Compound & System & Functional & Remark & W-O distance of the bond formed in the reaction, in the product geometry [Å] \\
\hline
methylated amorphous SiO2 (a model of SiOCH), with 2.8 Si-CH3 and 1.4 OH per nm² & reaction O-H* + WCl5 → O-WCl4* + HCl, 1.45 nm² cell & r²SCAN+rVV10 & one patch of a glass that a learned potential made; the slab may have a lower form & 1.81 \\
Cu2O(100) with 5.6 bridging OH per nm² (a model of copper's native oxide) & reaction O-H* + WCl5 → O-WCl4* + HCl, 1.43 nm² cell & r²SCAN+rVV10 & - & 1.79 \\